First-principles data

Formula; Symmetry; Case; Functional; Remark; Result
Cd5Hg3Se6Te2; P1; neutral Te vacancy (next to 2 Cd and 2 Hg), 32-atom cell; HSE06; -; "computed largest gap near E_F 1.402 eV; computed HOMO-LUMO gap 1.402 eV"
tetragonal SnAuSb2; I-42d; In replacing Sn, 1 in 8; PBEsol; -; substitutional energy 0.14 eV
(010) monoclinic ordered Cd0.4Hg0.6S0.2Te0.8 surface; Cm; 6.8 Å film; r2SCAN+D4; -; conduction band minimum below the vacuum level 4.02 eV
LiFeSi2O6; C2/c; (001) surface, 9.9 Å film; r²SCAN; not the ground state; conduction band minimum below the vacuum level 6.16 eV
Ca3Mg2AgTl6Al3; F222; -; r²SCAN; -; "mass density 6.952 g cm⁻³; avg. NN distance r_NN 2.937 Å; cell parameter a 6.329 Å; cell length b 12.64 Å; cell parameter along the c axis 18.91 Å; Mg–neighbour distance averaged over the 8 closest atoms 2.993 Å"
tetragonal PtTi2ScN; I4/mcm; neutral Pt monovacancy, 30-atom cell; r²SCAN; -; "average outward breathing displacement of the defect's nearest neighbours -0.016 Å; maximum change in position of a host atom 0.065 Å"
tetragonal La4PSe3; I4/mmm; -; vdW-DF3-opt1; -; density of states within about 0.4 eV of the Fermi energy 0.484 states/eV per atom
monoclinic CuAs7PS7Br; P21/c; Te replacing Br, 1 in 4; MACE-MPA-0+D3(BJ) (machine-learned potential); -; substitutional energy 1.42 eV
Ba2CaAg2S4; C2/m; (010) surface, 4.0 Å film; HSE06; -; "avg. NN distance r_NN 2.611 Å; film thickness measured between the outermost atomic centers 4.112 Å; closest atom–atom distance 2.414 Å"
rhombohedral ScYSe2; R3m; neutral H interstitial, 28-atom cell, from the pure elements; PBEsol; -; energy of formation -0.64 eV
In3Ga2N5; I-4m2; -; PBEsol; -; computed HOMO-LUMO gap 0.094 eV
triclinic PdBaI4O12; P1; neutral O monovacancy (site 9 of 12), 36-atom cell, from the pure elements; vdW-DF-cx; doubtful: it includes the strain energy of another functional's geometry; energy of formation 0.99 eV
ScVF6; Fm-3m; neutral Sc vacancy, 32-atom cell; r2SCAN+rVV10; doubtful: the run may have ended in a false, metastable or unconverged electronic or spin state; "density of states within about 0.4 eV of the Fermi energy 0.197 states/eV per atom; degree of spin polarisation around E_F 99.97 %"
tetragonal Ge5C3; I-42m; -; BEEF-vdW; -; atomic volume 14.8 Å3/atom
(100) orthorhombic Zr2Hf2CN surface; Cmmm; 15.1 Å film; r²SCAN; -; density of states within about 0.2 eV of the Fermi energy 0.561 states/eV per atom
(101) tetragonal Cu9Ag surface; P4/m; 12.2 Å film; SOGGA; doubtful; density of states within about 0.2 eV of the Fermi energy 0.301 states/eV per atom
Ba2In2O5; C2/m; Pb substituting for In, 1 in 8; r2SCAN+rVV10; -; "total spin magnetic moment of the cell 1 Bohr magnetons; largest local magnetic moment (spin contribution) 0.242 Bohr magnetons"
rhombohedral AlRu4Ta2Ti; R-3m; -; r²SCAN; -; "cell parameter a 4.363 Å; cell parameter along the c axis 21.51 Å; mass density 11.82 g cm⁻³; avg. NN distance r_NN 2.666 Å; closest atom–atom distance 2.658 Å"
Ga2SnI6; R3; -; HSE06+D3; -; atomic volume 42.9 Å3/atom
rhombohedral Pd6Ca2Si; R-3m; -; PBEsol; -; atomic volume 17.0 Å3/atom
(110) cubic ZnAuPd2 surface; Fm-3m; 4.4 Å film; HSE06; -; computed VBM–CBM gap 0.00 eV
Cs3RbRhO4; Cm; -; HSE06; -; "Cs–neighbour distance averaged over the 4 closest atoms 2.990 Å; Rb–neighbour distance averaged over the 4 closest atoms 2.822 Å"
monoclinic ordered Sn0.0625Si0.4375Ge0.5; C2; Bi replacing Ge (site 2 of 4), 1 in 24; HSE06; -; "computed largest gap near E_F 0.676 eV; computed HOMO-LUMO gap 0.000 eV"
(100) tetragonal InMgCa surface; P4/nmm; 13.3 Å film; MACE-MPA-0 (machine-learned potential); -; surface energy σ 0.67 J/m^2